Calculated properties

* C-type Sc2O3, H_i defect, M_tot = 0 μ_B at q = +1, M_tot = 1 μ_B at q = 0: DD-r²SCAN (remark: one charge is never the lowest (negative U); such values missed their lab check) relaxation energy (charge +1, from the geometry of charge 0) 5.28 eV
* H interstitial in amorphous In-Al-O (In:Al = 2:1), in charge state -1, bonded as H–O(In)3 with O–In distances 2.16, 2.19, 2.39 Å, next O 2.03 Å from H: r2SCAN meta-GGA (remark: a learned potential made the glass; this method's wavenumbers just missed their lab check) harmonic O-H stretch wavenumber 3522 cm-1, O-H bond length 0.977 Å, Bader charge of H 0.59 e
* Si, (In_Si–Te_Si) defect complex, charge 0, spin 1/2, about C3v symmetry, nucleus: Si with 3 Si at 2.33 to 2.34 Å and 1 Te at 2.61 Å, with the most spin, mean of 3 alike: r²SCAN on HSE06 geometries (remark: the cell is far too small for this state) net spin on the atom (in its Voronoi cell) 0.085 electrons
* CaO (space group Fm-3m), in tension along [100], other stresses relaxed: r2SCAN meta-GGA true tensile stress (at 1% tensile strain) 1.94 GPa, true tensile stress (at 2.5% tensile strain) 4.43 GPa, true tensile stress (at 5% tensile strain) 7.61 GPa, true tensile stress (at 7.5% tensile strain) 9.85 GPa
* the reaction SiH3Cl* → SiH2Cl* + H* on Si-terminated TaSi2(10-12) precovered with 7.9 CH3 per nm², 1.53 nm² cell: harmonic transition-state theory on optB88-vdW//rev-vdW-DF2 (remark: the same calculation in rev-vdW-DF2 missed its lab check on clean surfaces' barriers; the surface itself rearranges; the layer has a lower arrangement that the search missed) log10 of the backward rate constant in s⁻¹ (300 °C, per site at unit coverages) 2.8
* amorphous La2Si2O7, reaction La-O + H2 → La-H + H-O of one molecule with one La-O bond, at one 2.36 Å bond picked for a low transition state and for a low product, with the attacked La bonded to 7 O, and the leaving O to 3 La at angles of 109° and 110° to the bond: PBE0-D3(BJ) on r²SCAN+rVV10 geometries (remark: a learned potential made the glass; the attacked bond doesn't fully break) computed gap of the cell at Γ (at the transition state) 6.31 eV, computed gap of the cell at Γ (in the product) 5.88 eV
* reaction TiCl4* → TiCl3* + Cl* on Al-terminated γ-TiAl(110) precovered with 8.8 Cl per nm², surface cell area 1.37 nm²: harmonic transition-state theory on optB88-vdW//rev-vdW-DF2 (remark: the same calculation in rev-vdW-DF2 missed its lab check on clean surfaces' barriers; the layer has a lower arrangement that the search missed; the surface itself rearranges; the layer rearranges into a higher form than its reference, and a lower one may exist; the search may have missed a lower arrangement of the layer; may include a further rebuilding of the surface; the layer is metastable; only an estimate, as no saddle converged; may be too fast, as any rise to the separated fragments isn't counted) log10 of the reaction probability per collision from the gas (300 °C, if the layer doesn't block it) -24.6
* Ir_i in amorphous Ta3N5, mean over the most stable site of each cell: PBEsol on r²SCAN geometries (remark: not checked against measurements; a learned potential made the glass) transition level above valence band (+3/+1) 0.79 eV